solid Ir(C5Me5)(cod), molecular crystal, space group P21/c, 4 formula units per primitive cell, hypothetical packing copied from the Co analogue
functional: rev-vdW-DF2
mean distance between bonded iridium and carbon atoms: 2.196 Å
closest approach of carbon and hydrogen atoms in different molecules: 2.61 Å
shortest H···H contact between neighboring molecules: 2.14 Å
shortest C···C contact between neighboring molecules: 3.38 Å